Computed values

We ran DFT (LDA) on ScGaAlN$_{3}$ in Imm2 (remark: doubtful: it includes the strain energy of another functional's geometry) and found that its formation energy is -1.33 eV per atom.

We ran DFT (PBEsol) on tetragonal CdBeGeS4 in I-4, No. 82 and found that its formation energy is -0.64 eV per atom.

We ran DFT (LDA) on HfSi$_{2}$C$_{3}$ in Pmm2 (remark: doubtful: it includes the strain energy of another functional's geometry) and found that its formation energy is -0.04 eV per atom.

When In3B2P2Sb3 in R3m is calculated with optB88-vdW (remark: doubtful: it includes the strain energy of another functional's geometry), the formation energy is 0.38 eV per atom.

We ran SG4 on Ba$_{2}$MgPd in R3m and found that its formation energy is -0.29 eV per atom.

When MgCd$_{3}$Te$_{3}$S in Cm is calculated with MS1 (remark: doubtful: it includes the strain energy of another functional's geometry), the formation energy is -0.64 eV per atom.

We ran hybrid DFT (HSE06) on Sc$_{2}$TiB$_{6}$ in P6/mmm (remark: doubtful: it includes the strain energy of another functional's geometry) and found that its formation energy is -0.97 eV per atom.

We ran hybrid DFT (HSE06) on LaPbO$_{2}$Cl in I4mm and found that its formation energy is -2.44 eV per atom.